r2SCAN run on non-crystalline In–Ga–Zn oxide with [In]:[Ga]:[Zn] = 2:1:3, In atom (bonded to 6 O at 2.08 to 2.48 Å), defect-free, melt-quenched sample 6 (remark: such values missed their lab check, which had only other elements; a learned potential made the glass) finished: C_Q (e²qQ/h) of ¹¹⁵In = -206 MHz, asymmetry parameter of the nuclear quadrupole interaction = 0.82
LAK on r2SCAN geometries run on amorphous In-Zn oxide (In:Zn = 1:2), In atom (bonded to 6 O; 3.20 Å from the defect) at an O vacancy with one H 2.9 Å away (charge -1; as H on metal; the missing O was bonded to 4 Zn; the metals nearest to the vacant site are Zn at 1.5 Å, Zn at 1.6 Å, Zn at 1.8 Å, Zn at 2.3 Å and Zn at 3.2 Å) (remark: such values missed their lab check, which had only other elements; a learned potential made the glass; it may ionize in a larger cell; metals trap two of the electrons, and in HSE06 such forms are almost never as stable as charge +1) finished: C_Q (e²qQ/h) of ¹¹⁵In = 151 MHz
LAK on r2SCAN geometries run on amorphous In-Ga-Zn oxide (In:Ga:Zn = 4:1:1), In atom (bonded to 6 O; 3.60 Å from the defect) at an O vacancy holding one H (charge -1; as H on metal; the missing O was bonded to 3 In; nearest metals In at 1.4 Å, In at 2.2 Å, In at 2.6 Å, In at 3.6 Å and Ga at 3.8 Å) (remark: such values missed their lab check, which had only other elements; a learned potential made the glass; metals trap two of the electrons, and in HSE06 such forms are almost never as stable as charge +1; includes a lasting rearrangement of the glass) finished: C_Q (e²qQ/h) of ¹¹⁵In = 195 MHz
r2SCAN run on amorphous In-Ga oxide (In:Ga = 2:1), In atom (bonded to 6 O; to 5 O without the defect; 3.97 Å from the defect) at interstitial H (charge +1; as a hydroxyl; nearest metals In at 2.5 Å, In at 2.6 Å, In at 2.8 Å, Ga at 2.8 Å and In at 3.1 Å) (remark: such values missed their lab check, which had only other elements; a learned potential made the glass) finished: C_Q (e²qQ/h) of ¹¹⁵In = 323 MHz, asymmetry parameter of the nuclear quadrupole interaction = 0.75
HSE06 on r2SCAN geometries run on amorphous In-Zn mixed oxide with a molar In-to-Zn ratio of 5:1, In atom (bonded to 6 O at 2.11 to 2.29 Å), defect-free, melt-quenched sample 6 (remark: such values missed their lab check, which had only other elements; a learned potential made the glass) finished: C_Q (e²qQ/h) of ¹¹⁵In = -201 MHz
LAK on r2SCAN geometries run on non-crystalline In–Ga–Zn oxide with [In]:[Ga]:[Zn] = 3:2:1, In atom (bonded to 5 O; 3.52 Å from the defect) at interstitial H (charge +1; as a hydroxyl; nearest metals In at 2.5 Å, In at 2.5 Å, In at 2.6 Å, In at 3.1 Å and Ga at 3.3 Å) (remark: such values missed their lab check, which had only other elements; a learned potential made the glass) finished: C_Q (e²qQ/h) of ¹¹⁵In = -285 MHz
HSE06 on r2SCAN geometries run on non-crystalline In–Ga–Zn oxide with [In]:[Ga]:[Zn] = 5:1:6, In atom (bonded to 5 O at 2.07 to 2.21 Å), defect-free, melt-quenched sample 5 (remark: such values missed their lab check, which had only other elements; a learned potential made the glass) finished: C_Q (e²qQ/h) of ¹¹⁵In = -220 MHz
LAK on r2SCAN geometries run on amorphous In-Ga mixed oxide with a molar In-to-Ga ratio of 1:5, In atom (bonded to 6 O; 3.59 Å from the defect) at an O vacancy (charge +2; the missing O was bonded to 3 Ga; nearest metals Ga at 1.9 Å, Ga at 2.2 Å, Ga at 2.8 Å, Ga at 3.0 Å and Ga at 3.3 Å) (remark: such values missed their lab check, which had only other elements; a learned potential made the glass; includes a lasting rearrangement of the glass) finished: C_Q (e²qQ/h) of ¹¹⁵In = -222 MHz
HSE06 on r2SCAN geometries run on amorphous In-Ga mixed oxide with a molar In-to-Ga ratio of 1:2, In atom (bonded to 7 O; 2.95 Å from the defect) at interstitial H (charge -1; as H on metal; nearest metals Ga at 1.5 Å, Ga at 1.9 Å, Ga at 2.8 Å, In at 3.0 Å and Ga at 3.1 Å) (remark: such values missed their lab check, which had only other elements; a learned potential made the glass; usually not the lowest form at this charge) finished: C_Q (e²qQ/h) of ¹¹⁵In = -92 MHz
LAK on r2SCAN geometries run on amorphous In-Zn oxide (In:Zn = 2:1), In atom (bonded to 4 O; to 5 O without the defect; 1.98 Å from the defect) at an O vacancy (charge 0; the missing O was bonded to 3 In; nearest metals In at 1.6 Å, In at 2.0 Å, In at 2.4 Å, Zn at 3.1 Å and In at 3.5 Å) (remark: such values missed their lab check, which had only other elements; a learned potential made the glass) finished: C_Q (e²qQ/h) of ¹¹⁵In = 135 MHz
r2SCAN run on amorphous In-Ga mixed oxide with a molar In-to-Ga ratio of 3:1, In atom (bonded to 7 O; 3.88 Å from the defect) at interstitial H (charge -1; as H on metal; nearest metals Ga at 1.6 Å, Ga at 2.9 Å, In at 2.9 Å, In at 3.0 Å and Ga at 3.2 Å) (remark: such values missed their lab check, which had only other elements; a learned potential made the glass; usually not the lowest form at this charge) finished: C_Q (e²qQ/h) of ¹¹⁵In = 196 MHz, asymmetry parameter of the nuclear quadrupole interaction = 0.20
HSE06 on r2SCAN geometries run on amorphous In-Zn mixed oxide with a molar In-to-Zn ratio of 1:1, In atom (bonded to 5 O at 2.02 to 2.20 Å), defect-free, melt-quenched sample 6 (remark: such values missed their lab check, which had only other elements; a learned potential made the glass) finished: C_Q (e²qQ/h) of ¹¹⁵In = 332 MHz
LAK on r2SCAN geometries run on amorphous In-Ga mixed oxide with a molar In-to-Ga ratio of 1:1, In atom (bonded to 5 O and 1 H; to 6 O without the defect; 2.06 Å from the defect) at an O vacancy holding two H (charge 0; as two H on metals; the missing O was bonded to 2 In and 1 Ga; nearest metals Ga at 1.7 Å, In at 2.2 Å, In at 2.2 Å, In at 3.6 Å and Ga at 3.7 Å) (remark: such values missed their lab check, which had only other elements; a learned potential made the glass; the sign means little, as η is near 1) finished: C_Q (e²qQ/h) of ¹¹⁵In = -291 MHz
HSE06 on r2SCAN geometries run on non-crystalline In–Ga–Zn oxide with [In]:[Ga]:[Zn] = 1:4:1, In atom (bonded to 6 O at 2.03 to 2.41 Å), defect-free, melt-quenched sample 4 (remark: such values missed their lab check, which had only other elements; a learned potential made the glass) finished: C_Q (e²qQ/h) of ¹¹⁵In = -267 MHz
r2SCAN run on non-crystalline In–Ga–Zn oxide with [In]:[Ga]:[Zn] = 10:1:1, In atom (bonded to 5 O; 3.17 Å from the defect) at an O vacancy (charge +2; the missing O was bonded to 2 In and 1 Zn; nearest metals Zn at 1.9 Å, In at 2.2 Å, In at 2.3 Å, In at 3.2 Å and In at 3.5 Å) (remark: such values missed their lab check, which had only other elements; a learned potential made the glass) finished: C_Q (e²qQ/h) of ¹¹⁵In = 182 MHz, asymmetry parameter of the nuclear quadrupole interaction = 0.07
HSE06 on r2SCAN geometries run on amorphous In-Ga-Zn oxide (In:Ga:Zn = 1:1:2), In atom (bonded to 4 O; to 5 O without the defect; 2.22 Å from the defect) at an O vacancy (charge 0; the missing O was bonded to 2 In and 1 Ga; nearest metals Ga at 1.5 Å, In at 1.7 Å, In at 2.2 Å, Ga at 3.3 Å and Ga at 3.5 Å) (remark: such values missed their lab check, which had only other elements; a learned potential made the glass) finished: C_Q (e²qQ/h) of ¹¹⁵In = 263 MHz
HSE06 on r2SCAN geometries run on non-crystalline In–Ga–Zn oxide with [In]:[Ga]:[Zn] = 2:3:1, In atom (bonded to 6 O; 3.44 Å from the defect) at an O vacancy with one H 5.5 Å away (charge +1; as H on metal; the missing O was bonded to 1 In and 2 Ga; the metals nearest to the vacant site are Ga at 1.8 Å, Ga at 2.1 Å, In at 2.3 Å, Ga at 2.8 Å and Ga at 3.3 Å) (remark: such values missed their lab check, which had only other elements; a learned potential made the glass) finished: C_Q (e²qQ/h) of ¹¹⁵In = -313 MHz
r2SCAN run on amorphous-phase In₂O₃, In atom (bonded to 6 O at 2.10 to 2.32 Å), defect-free, melt-quenched sample 5 (remark: such values missed their lab check, which had only other elements; a learned potential made the glass) finished: C_Q (e²qQ/h) of ¹¹⁵In = -132 MHz, asymmetry parameter of the nuclear quadrupole interaction = 0.84
r2SCAN run on low-density non-crystalline InGaZnO₄ (mass density 5.24 g/cm³), In atom (with a share of the trapped electrons; neighbours O at 2.07, 2.13 and 2.21 Å; nearest metal In at 2.84 Å; 1.78 Å from the defect) at an O vacancy with one H 4.2 Å away (charge -1; as H on metal; the missing O was bonded to 2 In and 1 Zn; the metals nearest to the vacant site are In at 1.6 Å, In at 1.8 Å, Zn at 2.2 Å, Zn at 2.6 Å and In at 3.4 Å) (remark: such values missed their lab check, which had only other elements; a learned potential made the glass; metals trap two of the electrons, and in HSE06 such forms are almost never as stable as charge +1) finished: C_Q (e²qQ/h) of ¹¹⁵In = 201 MHz, asymmetry parameter of the nuclear quadrupole interaction = 0.83
HSE06 on r2SCAN geometries run on non-crystalline In–Ga–Zn oxide with [In]:[Ga]:[Zn] = 3:1:1, In atom (bonded to 4 O at 2.01 to 2.08 Å), defect-free, melt-quenched sample 5 (remark: such values missed their lab check, which had only other elements; a learned potential made the glass) finished: C_Q (e²qQ/h) of ¹¹⁵In = 267 MHz
r2SCAN run on amorphous In-Zn oxide (In:Zn = 1:5), In atom (bonded to 4 O; to 5 O without the defect; 2.40 Å from the defect) at an O vacancy holding one H (charge +1; as H on metal; the missing O was bonded to 2 In and 2 Zn; nearest metals Zn at 1.9 Å, In at 2.2 Å, In at 2.4 Å, Zn at 2.7 Å and Zn at 3.6 Å) (remark: such values missed their lab check, which had only other elements; a learned potential made the glass) finished: C_Q (e²qQ/h) of ¹¹⁵In = -252 MHz, asymmetry parameter of the nuclear quadrupole interaction = 0.43
HSE06 on r2SCAN geometries run on amorphous In-Ga-Zn oxide (In:Ga:Zn = 2:1:2), In atom (bonded to 4 O; 3.92 Å from the defect) at interstitial H (charge -1; as H on metal; nearest metals Zn at 1.7 Å, Ga at 2.0 Å, Zn at 2.0 Å, Ga at 3.1 Å and Zn at 3.2 Å) (remark: such values missed their lab check, which had only other elements; a learned potential made the glass; usually not the lowest form at this charge) finished: C_Q (e²qQ/h) of ¹¹⁵In = 295 MHz